Simulation summary

At the DFT-HSE06 level, the (11-20) surface plane of Hf4C2AsS in P-6m2 (6.7 Å thick film) shows a theoretical band gap of 0.0 eV.

At the B3LYP level, Hf3SSe5 in Cm shows a theoretical band gap of 1.6 eV.